Calculated properties

ordered Si2.5Ge0.5C2 (space group P3m1), external pressure of 4 GPa
functional: PBEsol
calculated electronic band gap: 0.00 eV

Bi1 Cd2 O6 Ta1 (space group R-3), -3% equibiaxial strain in (0001), other strain components zero
functional: PBE
average electron effective mass: 0.45 m₀

α-NaOH (space group Cmcm)
functional: PBEsol
remark: doubtful
hole conductivity effective mass (directional harmonic mean): 1.306 m₀

In2 Se4 Sn1, two-dimensional crystal
functional: HSE06
remark: doubtful: this k-mesh is coarse for a metal
work function φ: 5.31 eV

Cu1 O2 Tl1 (space group R-3m)
functional: PET-OMat-S (machine-learned potential)
mean atomic volume: 12.7 Å³/atom

Al2 As3 In1 (space group P3m1)
functional: GW (G0W0@LDA)
calculated electronic band gap: 1.16 eV

Bi1 O3 Rb1 (space group Pm-3m)
functional: PBEsol
calculated density: 7.326 g cm⁻³
average nearest-neighbor distance: 2.310 angstrom
lattice parameter a: 4.266 angstrom
⟨dNN⟩ (Rb site, 12-fold coordination): 3.016 angstrom

Pd (palladium) (space group Fm-3m)
functional: GFN1-xTB (tight binding)
K0: 150 GPa
experiment: bulk modulus 189 GPa (isothermal)

GeSiO4 (space group I41md), +0.5% uniaxial strain along [110]
functional: PBEsol
hole conductivity effective mass (directional harmonic mean): 1.249 m₀
E_strained − E_unstrained: 0.105 meV atom⁻¹
axial stress under uniaxial loading (tensile positive): 1.129 GPa

ordered PtGe0.5Si0.5 (space group Pmc21)
functional: PBEsol
mean atomic volume: 15.6 Å³/atom

LiCaHfNbO6 (space group F-43m)
functional: PBEsol
heat of formation: -2.95 eV atom⁻¹

Al5 Ga1 P3 Sb3 (space group Cm), uniaxial strain ε = +2% along [010]
functional: LDA
lattice parameter a: 21.04 angstrom
b lattice parameter: 4.165 angstrom
length of lattice vector c: 7.056 angstrom
calculated density: 3.762 g cm⁻³
average nearest-neighbor distance: 2.434 angstrom
smallest first-neighbour distance of phosphorus: 2.356 angstrom